{"compound": "amorphous InGaZnO4 of low density (4.75 g/cm³)", "system": "hydroxyl's O at interstitial H (charge +1)", "method": "LAK with a full core hole on r2SCAN geometries", "remark": "such values missed their lab check; a learned potential made the glass; some sites aren't minima in HSE06; some sites include a lasting rearrangement of the glass", "mean O K-edge absorption onset over 33 sites (cross-section threshold 0.25 Mb, 1 eV broadening, calibrated to the measured ZnO peak) [eV]": 533.35, "onset energy E_onset of the O K absorption edge at 0.25 Mb (smallest of 33 site values, 1 eV broadening, calibrated against the measured ZnO peak) [eV]": 532.19, "maximum O K-edge absorption onset over 33 sites (cross-section threshold 0.25 Mb, 1 eV broadening, calibrated to the measured ZnO peak) [eV]": 534.16, "site-to-site variation in the oxygen K-edge onset (1σ, 33 sites) [eV]": 0.43, "⟨E_onset⟩ of O K-edge XAS over the 4 sites bound to 1 Ga and 1 Zn (σ = 0.25 Mb, 1 eV smearing, energy scale set by the measured ZnO peak) [eV]": 533.47, "mean O K-edge absorption onset over the 4 sites bonded to 2 In (cross-section threshold 0.25 Mb, 1 eV broadening, calibrated to the measured ZnO peak) [eV]": 532.74}
{"compound": "gallium zinc oxide (amorphous, 5 Ga per 1 Zn)", "system": "O atom (neighbours Ga at 1.83 Å (which has 4 O), Ga at 1.84 Å (4 O), Zn at 2.00 Å (4 O)), defect-free, melt-quenched sample 5, broadened by 1 eV, energy scale aligned to the experimental peak of ZnO", "method": "r2SCAN with half a core hole", "remark": "such values missed their lab check; a learned potential made the glass", "O K-edge absorption threshold (taken at a cross-section of 0.25 Mb) [eV]": 532.94, "spectral centroid E_c of the oxygen K-edge absorption in the range 528 to 548 eV [eV]": 538.92, "energy position of peak 1 of 3 in the O K-edge X-ray absorption near-edge structure [eV]": 535.7, "position of the 2nd of 3 oxygen K-edge absorption peaks [eV]": 537.3, "photon energy at the 3rd of 3 O K-edge absorption maxima [eV]": 539.0}
{"compound": "indium zinc oxide (amorphous, 1 In per 3 Zn)", "system": "O atom (neighbours Zn at 1.90 Å (which has 4 O), Zn at 1.94 Å (4 O), In at 2.11 Å (5 O), Zn at 2.44 Å (5 O)), defect-free, melt-quenched sample 7, broadened by 1 eV, energy scale aligned to the experimental peak of ZnO", "method": "r2SCAN with a full core hole", "remark": "such values missed their lab check; a learned potential made the glass", "O K-edge absorption threshold (taken at a cross-section of 0.25 Mb) [eV]": 531.73, "spectral centroid E_c of the oxygen K-edge absorption in the range 528 to 548 eV [eV]": 538.33, "energy position of peak 1 of 3 in the O K-edge X-ray absorption near-edge structure [eV]": 533.2, "position of the 2nd of 3 oxygen K-edge absorption peaks [eV]": 536.2, "photon energy at the 3rd of 3 O K-edge absorption maxima [eV]": 542.6}
{"compound": "indium zinc oxide (amorphous, 2 In per 1 Zn)", "system": "O atom (neighbours Zn at 1.91 Å (which has 4 O), In at 2.08 Å (6 O), In at 2.12 Å (5 O)), defect-free, melt-quenched sample 1, broadened by 1 eV, energy scale aligned to the experimental peak of ZnO", "method": "LAK with a full core hole on r2SCAN geometries", "remark": "such values missed their lab check; a learned potential made the glass", "O K-edge absorption threshold (taken at a cross-section of 0.25 Mb) [eV]": 531.44, "spectral centroid E_c of the oxygen K-edge absorption in the range 528 to 548 eV [eV]": 538.08, "energy position of peak 1 of 3 in the O K-edge X-ray absorption near-edge structure [eV]": 534.1, "position of the 2nd of 3 oxygen K-edge absorption peaks [eV]": 538.5, "photon energy at the 3rd of 3 O K-edge absorption maxima [eV]": 543.7}